DFT results

CaRuO₃, (001) thin film, approximately 8 Å thick, with Se on the outermost O sites | r²SCAN (remark: doubtful) | work function: 4.7 eV
U₂Rh₂In (P4/mbm) | HSE | density of states within about 0.4 eV of the Fermi level: 0.605 states/eV per atom | spin polarisation near the Fermi level: 18.47 % | largest spin moment on one atom: 1.980 μB
TiPdNi₄ (F4̄3m), neutral V_Pd, supercell size: 24 atoms, reference: pure elements | r²SCAN | formation energy: 2.5 eV
WSiC₂ (R3m) | GGA-PBEsol | bulk modulus: 233 GPa
Ba3SiO (Imma), N substituting for Si, 1 in 6 | r²SCAN | lattice constant a: 7.638 Å | lattice constant b: 10.65 Å | lattice constant c: 7.365 Å | mean distance from the doped site to its 5 nearest neighbours: 2.796 Å | change in volume per atom: -2.942 %
TiPd, (010) thin film, with a thickness of about 11 Å, orientation given in the ordered crystal's own axes | BEEF-vdW | calculated band gap: 0.0 eV
(1 1 0) MnCu₂Ga surface (Fm3̄m), slab thickness = 8.3 Å | SevenNet-0 (machine-learned potential) | surface energy: 1.1 J/m2
(0 1 0) PbCd₃Se₂Te₂ surface (Amm2), slab thickness = 5.0 Å | r²SCAN | ionization energy: 5.3 eV
(0 1 0) Mg₆InGa₅ surface (C2/m), slab thickness = 6.4 Å | r²SCAN | surface energy: 0.8 J/m2
Pb₂SnSTeSe (Cm) | GGA-PBEsol | density: 7.514 g/cm³ | mean distance to the nearest neighbour: 2.946 Å | lattice constant a: 22.34 Å | lattice constant b: 4.309 Å | lattice constant c: 7.519 Å | β of the conventional cell: 109.5 °
TiCrC (R3m) | MACE-MPA-0 (machine-learned potential) | elastic constant C44: 42.41 GPa | Poisson's ratio (Hill average): 0.348 | longitudinal speed of sound in a polycrystal: 6.438 km/s | transverse speed of sound in a polycrystal: 3.107 km/s | elastic Debye temperature: 468.1 K
(112̄0) CdHgSSe surface (P3m1), slab thickness = 8.5 Å | PET-OMat-S+D3(BJ) (machine-learned potential) | surface energy: 0.4 J/m2